Q: What does SevenNet-l3i5 (machine-learned potential) give for PtPb3SeTe3 in R3m (remark: doubtful: it relaxed to a cell whose proportions differ from the given one's by over 8%; without LO-TO splitting)?
A: The highest Γ-point phonon frequency is 140 cm^-1.

Task: estimate the HSE06 result for Ga2Pt3Sr in P6/mmm.
Answer: formation energy -1.01 eV per atom

Task: estimate the Stillinger-Weber (force field) result for Cd5HgSe4Te2 in P3m1 (+1.5% uniaxial strain along [11-20]).
Answer: average volume per atom 29.9 Å^3/atom

Task: estimate the HSE06 result for Fe2MnPd in Cmmm (remark: not the ground state).
Answer: density of states within about 0.2 eV of the Fermi energy 0.357 states/eV per atom, spin polarization ratio near the Fermi energy -39.97 % and maximum site-projected spin moment 4.136 Bohr magnetons

Task: estimate the r2SCAN result for PbSnSi2Se6 in P312.
Answer: computed energy gap 0.29 eV

Q: What does PBEsol give for Co6ZnGaSi4 in P6/mmm?
A: The formation energy is -0.43 eV per atom.

Q: What does RPA@r2SCAN give for AlZnAuTi in Pmmm?
A: The formation energy is -0.37 eV per atom.

Task: estimate the HSE06 result for A15 V3Sn in Pm-3n (+1% biaxial strain in the (001) plane, other dimensions held).
Answer: density of states within about 0.2 eV of the Fermi energy 0.808 states/eV per atom, E(ε) − E(0) 4.130 meV per atom and ⟨σ∥⟩ (tension positive) 4.307 GPa

Q: What does r2SCAN give for ScMgNO in P4/mmm (+1.2% uniaxial strain along [001])?
A: The mean lateral strain ε_lat is -0.269 %.

Q: What does MACE-MPA-0 (machine-learned potential) give for SnZn2SiN4 in I-4 (+2% biaxial strain in the (001) plane)?
A: The E(ε) − E(0) is 5.398 meV per atom and the ⟨σ∥⟩ (tension positive) is 3.442 GPa.

Task: estimate the optB88-vdW result for BaCu2AlS4 in I-42m.
Answer: computed energy gap 0.00 eV

Task: estimate the SCAN+rVV10 result for W2GeSi in Fm-3m.
Answer: formation energy 0.34 eV per atom

Task: estimate the PBEsol result for In3P2As in P-3m1 (+1% uniaxial strain along [0001], other dimensions held).
Answer: density of states within about 0.2 eV of the Fermi energy 0.478 states/eV per atom, Drude plasma energy ħω_p averaged over directions 6.183 eV, in-plane Drude plasma frequency 6.200 eV, c-axis unscreened plasma energy 6.149 eV, product of resistivity and electron mean free path, averaged over directions 10.91 10⁻¹⁶ Ω m² and in-plane ρ0 × λ (⊥ c) 11.01 10⁻¹⁶ Ω m²

Q: What does HSE06 give for CrSc2CuO6 in C2/m (remark: doubtful)?
A: The computed energy gap is 1.86 eV.

Q: What does optB88-vdW give for InPd3Ca2 in R-3m?
A: The density of states within about 0.2 eV of the Fermi energy is 0.453 states/eV per atom.

Task: estimate the HSE06 result for GaAl2PAs2 in I-4m2 (+3.6% biaxial strain in the (001) plane, other dimensions held).
Answer: computed energy gap 1.80 eV